formula & space group & method & remark & calculated electronic band gap [eV] & observed \\
\hline
erbium disilicate & P2₁/c & r2SCAN meta-GGA & 4f levels left out & 5.63 & - \\
ordered CdSe₀.₇₅S₀.₂₅ & Pmn2₁ & r2SCAN meta-GGA & - & 1.22 & - \\
Rb2HgSnTe4 & I-42m & HSE06+D3 & - & 1.20 & - \\
Ca₂ZnTeS₂ & Cmc2₁ & HSE06 hybrid DFT & - & 3.38 & - \\
hafnium tritelluride & P2₁/m & optB86b-vdW & - & 0.00 & - \\
zircon-type scandium arsenate & I4₁/amd & DD-r2SCANH with spin-orbit coupling & - & 7.29 & - \\
K₃GaSe₃ & P2₁/c & r2SCAN meta-GGA & - & 2.71 & - \\
LuWO₄ & P2/c & HSE06 hybrid DFT & - & 1.53 & - \\
Al₂Te₂Se & Imm2 & HSE06 hybrid DFT & - & 2.79 & - \\
K₃TcN₃ & P2₁/c & HSE06 hybrid DFT & - & 2.34 & - \\
ordered ZnTe₀.₅S₀.₅ & Pna2₁ & HSE06 hybrid DFT & - & 2.79 & ZnTe0.5S0.5 (alloy): band gap 2.36 eV \\
cobalt sulfarsenide & P2₁3 & HSE06 hybrid DFT & - & 1.76 & CoAsS (cobaltite, Pca21): band gap 0.6 eV (298 K) \\
Eu3Tl2 & C2/c & r2SCAN+rVV10 & - & 0.00 & - \\
Ni₃Al₁₃ & R3c & r2SCAN meta-GGA & - & 0.00 & - \\
ScInS3 & Cmc21 & HSE06 hybrid DFT & - & 2.67 & - \\
Rh3Pd2 & R-3m & r2SCAN+rVV10 & - & 0.00 & - \\